Calculated properties

crystal; system; method; remark; isotropic ⁸⁹Y hyperfine coupling a [MHz]; axial ⁸⁹Y hyperfine coupling b (A∥ = a + 2b) [MHz]
bixbyite Y2O3; germanium-germanium pair (Ge(Y)–Ge(Y)), charge -1, spin 1/2, on the Y site with 6 O at a mean 2.28 Å and the Y site with 6 O at a mean 2.28 Å, about C1 symmetry, nucleus: Y with 6 O at 2.22 to 2.32 Å, 3.83 Å from the atom with the most spin; DFT-HSE06; "this charge is never the stable one; the isotropic part lacks core polarization"; -10.7; -1.16